Computed values

Q: What does r²SCAN give for a (101)-oriented Nb1 O4 Ta1 surface in #88 (remark: perhaps lowered by a distortion)?
A: The surface energy is 1.35 J m-2.